Computed values

DFT-r2SCAN predicts that Bi$_4$Pd$_4$Zr$_3$ (P$\bar{4}$3m) has a formation enthalpy of -0.57 eV/atom.
r2SCAN+rVV10 predicts that the (33-1) surface of Cu6I5Br (Cm) has a surface energy per unit area of 0.25 J/m2.
diffusion Monte Carlo on cohesion (with LDA's fixed nodes) predicts that Ba(C$_6$H$_4$O$_2$N)(NO$_3$) (P$\bar{1}$) has an E$_{coh}$ (DMC) of 5.08 eV/atom.
r2SCAN+rVV10 gives the (231) surface of Zr4Ir (I4/m) a surface energy per unit area of 2.00 J/m2.